Formula & Symmetry & System & Functional & Remark & Result \\
\hline
Ge4C & R3m & biaxially strained by +3% in the (0001) plane, cell otherwise fixed & PET-OMat-S (machine-learned potential) & without LO-TO splitting & highest Γ-point phonon frequency 583 cm⁻¹ \\
Mo3TaS4Se2Te2 & P3m1 & - & HSE06+D3(BJ) & - & formation enthalpy -0.83 eV/atom \\
SnSi5C6 & P3m1 & - & GFN1-xTB (tight binding) & - & lowest zone-center optical phonon frequency (negative if imaginary) 81.20 cm⁻¹ \\
AgLuSSe & R-3m & +1.5% (11-20) biaxial strain & HISS & - & calculated smallest valence-to-conduction band gap at the same k-point 2.705 eV \\
ZnCa4O5 & I4 & applied [001]–[110] shear of +5.4% & r²SCAN & - & strain energy 8.734 meV per atom; shearing stress 3.980 GPa \\
PdRuAl2 & Fm-3m & - & WC & doubtful & avg. Fermi velocity v_F 5.140 10⁵ m/s \\
Cd3Hg2Te5 & Imm2 & - & PBEsol & - & B_0 42 GPa \\
NiRh2CoLa2 & C2/m & +0.8% [010] uniaxial strain & r²SCAN+SOC & - & calculated bandgap energy 0.00 eV \\
AgMnF6 & R-3 & - & MACE-MPA-0 (machine-learned potential) & doubtful: the cell is unstable against strain in DFT & C11 13.70 GPa; C12 26.17 GPa; C13 19.74 GPa; C33 55.68 GPa; C44 -3.20 GPa \\
Ga3InSbAs3 & Amm2 & at 1 GPa & PBEsol & without LO-TO splitting & highest Γ-point phonon frequency 254 cm⁻¹ \\
chalcopyrite-type NaPN2 & - & - & r²SCAN & - & ε_s 9.3 \\
AgZn4Y & F-43m & in the YPd4Ag lattice & MS2 & - & calculated bandgap energy 0.00 eV \\